Computed values

1. silicon (100)-(2×1) with a single hydrogen on each dimer atom, after 3.4 H per nm² are replaced by fluorine, removal of one surface atom as SiF2(g), 1.18 nm² slab cell: RPBE//r²SCAN+rVV10 (remark: not checked against measurements; an upper bound) lowest-energy removal cost among the sites examined, any ligands taken off the surface 4.30 eV